DFT results

When neutral antisite copper on the ruthenium sublattice in Al₄Cu₃Ru in #123 (32-atom supercell, referenced to the pure elements) is calculated with GGA-PBEsol, the defect formation energy is 0.93 eV.

When neutral antisite tantalum on the zirconium sublattice in Ta₂ZrC₃ in #15 (36-site supercell) is calculated with r2SCAN meta-GGA, the electronic DOS in a window of about ±0.4 eV centered on the Fermi energy is 0.279 states/eV per atom.

When ordered Hg₀.₈Zn₀.₂Se₀.₄Te₀.₆ in #160 is calculated with PET-MAD-S 1.6 (machine-learned potential), the atomic volume is 31.7 A^3/atom.

When the (100) surface of VGeSb in P4/nmm (9.0 Å film) is calculated with GGA-PBEsol, the vacuum work function is 4.49 eV.

When the (112̄0) Ga₂PdPtZr₂ surface in #187 (slab thickness = 11.2 Å) is calculated with optPBE-vdW (remark: doubtful: it includes the strain energy of another functional's geometry), the γ_surf is 1.74 J m⁻².

When a neutral missing gold atom in Sn₂AuSb in #160 (28-atom supercell, referenced to the pure elements) is calculated with SevenNet-l3i5 (machine-learned potential), the defect formation energy is 0.49 eV.

We ran GGA-PBEsol on the (001) MoCsO₃ surface in #11 (slab thickness = 14.2 Å) and found that its maximum atom-resolved spin moment is 0.862 μ_B.

We ran r²SCAN+SOC on the (111) thallous chloroplatinate surface in #225 (slab thickness = 22.4 Å) and found that its ionization energy is 6.93 eV.